Computed values

Experimentally, AgCuS (Cmcm) has a density of 6.194 g/cm³ (stromeyerite, X-ray density). r2SCAN meta-GGA predicts that silver copper sulfide (Cmcm) has an energy above hull (E_hull) of 17 meV per atom, an atomization energy per atom of 3.42 eV atom⁻¹ and a crystal density of 6.14 g/cm3.

r2SCAN meta-GGA gives MgCdZn₂O₄ (I4̄2m) an energy above hull (E_hull) of 72 meV per atom, an atomization energy per atom of 3.94 eV atom⁻¹ and a crystal density of 5.39 g/cm3.

r2SCAN meta-GGA predicts that CuZnSnO₄ (Imma) has an energy above hull (E_hull) of 40 meV per atom, an atomization energy per atom of 4.30 eV atom⁻¹, a crystal density of 6.40 g/cm3 and a ΔEf with SOC of -1.445 eV atom⁻¹.

r2SCAN+rVV10 predicts that CsPHSe₃ (C2/m) has an energy above hull (E_hull) of 0.0 meV per atom, an atomization energy per atom of 3.03 eV atom⁻¹ and a crystal density of 4.09 g/cm3.

r2SCAN meta-GGA gives Ca₆PdO₈ (Fm3̄m) an energy above hull (E_hull) of 0.0 meV per atom, an atomization energy per atom of 5.35 eV atom⁻¹ and a crystal density of 3.76 g/cm3.

r2SCAN+rVV10 gives Ta₃SBr₇ (Cm) an energy above hull (E_hull) of 0.0 meV per atom, an atomization energy per atom of 4.59 eV atom⁻¹, a crystal density of 6.85 g/cm3 and a ΔEf with SOC of -1.088 eV atom⁻¹.

r2SCAN meta-GGA predicts that Cu₂ZnSiTeS₃ (Cm) has an energy above hull (E_hull) of 50 meV per atom, an atomization energy per atom of 3.65 eV atom⁻¹, a crystal density of 4.65 g/cm3 and a ΔEf with SOC of -0.518 eV atom⁻¹.

In experiments on Tb2S3 (Pnma), the density is 6.28 g/cm³ (orthorhombic). r2SCAN meta-GGA gives Tb2S3 (Pnma) (remark: 4f levels left out) an energy above hull (E_hull) of 5 meV per atom and a crystal density of 6.32 g/cm3.

r2SCAN meta-GGA predicts that monoclinic rubidium tantalate has an energy above hull (E_hull) of 0.0 meV per atom, an atomization energy per atom of 6.30 eV atom⁻¹, a crystal density of 6.27 g/cm3 and a ΔEf with SOC of -2.851 eV atom⁻¹.

r2SCAN meta-GGA predicts that AgB₄O₆F (C2) has an energy above hull (E_hull) of 1 meV per atom, an atomization energy per atom of 6.14 eV atom⁻¹ and a crystal density of 3.19 g/cm3.

As measured, Li2PdO2 (Immm) has a density of 4.85 g/cm³ (Li2CuO2 type, single crystal, X-ray density, single-crystal X-ray diffraction). r2SCAN meta-GGA gives Li₂PdO₂ (Immm) an energy above hull (E_hull) of 0.0 meV per atom, an atomization energy per atom of 4.08 eV atom⁻¹ and a crystal density of 4.91 g/cm3.

r2SCAN meta-GGA gives KLi₃PbO₄ (P1̄) an energy above hull (E_hull) of 0.0 meV per atom, an atomization energy per atom of 3.88 eV atom⁻¹, a crystal density of 4.97 g/cm3 and a ΔEf with SOC of -1.659 eV atom⁻¹.